Computed values

r²SCAN run on amorphous InGaZnO4 (a-InGaZnO4), O atom (neighbours Ga at 1.90 Å (which has 4 O), Ga at 1.90 Å (4 O), Zn at 2.09 Å (4 O), Zn at 2.20 Å (5 O); 2.72 Å from the defect) at an O vacancy (charge +2; the missing O was bonded to 1 Ga and 3 Zn; nearest metals Zn at 2.1 Å, Zn at 2.6 Å, Zn at 2.7 Å, Ga at 2.9 Å and In at 3.5 Å) (remark: such values missed their lab check; a learned potential made the glass) finished: C_Q (e²qQ/h) of ¹⁷O = 3.79 MHz, EFG tensor asymmetry = 0.18
harmonic transition-state theory on rev-vdW-DF2 run on Mo(HBr)N* → MoN* + HBr* on the Mo/N-terminated β-Mo2N(001) surface (remark: this method missed its lab check on barriers) finished: log10(k_f/s⁻¹) at 200 °C = 10.1, log10(k_f/s⁻¹) at 300 °C = 10.5, log10(k_f/s⁻¹) at 400 °C = 10.8, log10 of the reverse rate constant in s⁻¹ at 300 °C, per site at unit coverages = 12.3
ωB97M-V//PBE0-D3(BJ) run on the gas-phase reaction CH3F → CHF + H2 (remark: not checked against measurements) finished: reaction enthalpy at 298 K = 382.0 kJ/mol
PW6B95-D3(BJ)//ωB97X-D3(BJ) run on AlCl3 + HCOOH → Al(HCOO)Cl2 + HCl (gas-phase protonolysis) (remark: the same calculation in ωB97M-V missed its lab check on activation energies) finished: Δ‡H at 298 K (singlet PES, referenced to separated reactants) = -29.9 kJ/mol
r2SCAN-D4//ωB97X-D3(BJ) run on electron-induced cleavage of a free Mg(SH)2 molecule into neutral Mg(SH), the SH⁺ fragment ion and 2 outgoing electrons (remark: not checked against measurements) finished: thermodynamic energy threshold E_thr at 0 K = 13.82 eV
optB88-vdW//rev-vdW-DF2 run on CO2 adsorbed on Al/Co-terminated CoAl(110) (remark: the same calculation in rev-vdW-DF2 missed its lab check on binding energies) finished: harmonic ΔG_ads at 200 °C, 10 Pa = 0.26 eV, harmonic ΔG_ads at 300 °C, 10 Pa = 0.51 eV, harmonic ΔG_ads at 400 °C, 10 Pa = 0.75 eV
RPBE on rescaled PBEsol geometries run on WSi2, [3-31] step on the (110) surface, C11b structure, unreconstructed, one layer high, from the vicinal (4 3 -3) surface with terraces 7.9 Å wide (remark: the same calculation in r2SCAN+rVV10 missed its lab check) finished: step formation energy E_step per unit cell along the step = 801 meV, ledge energy per unit length = 101.0 meV/Å
PBEsol + Boltzmann transport run on hcp Ru(10-10) roughened by 0.25 monolayer of its own atoms on random lattice sites, mean of 2 samples, cut with its top layer 0.78 Å above the next, 92 Å² surface cell (remark: the same calculation in r2SCAN missed its lab check) finished: 1 − p, with p the Fuchs specularity parameter (0 for specular reflection) = 0.847, surface-scattering contribution to the resistivity–thickness product per surface, thick-film limit, averaged over current directions = 5.74 μΩ cm nm, resistivity size-effect coefficient per surface, Δρ × t, thick-film limit, transport along [1-210] = 7.79 μΩ cm nm, resistivity size-effect coefficient per surface, Δρ × t, thick-film limit, transport along [0001] = 3.70 μΩ cm nm